Simulation summary

Ni5Al4Ge [R-3m] by r2SCAN meta-GGA → magnetic moment 0.0 Bohr magnetons per atom
Sr2SnGeO6 [I4/m] by HSE06 hybrid DFT → magnetic moment 0.0 Bohr magnetons per atom
D03 Fe3Si by r2SCAN meta-GGA → magnetic moment 1.6 Bohr magnetons per atom [measured: saturation moment per atom 1.15 μB (D0_3, polycrystal, 300 K, MPMS magnetometry)]
neodymium tantalum nitride Nd4TaN5 [C2/m] by r2SCAN meta-GGA (remark: 4f moments left out) → magnetic moment 0.0 Bohr magnetons per atom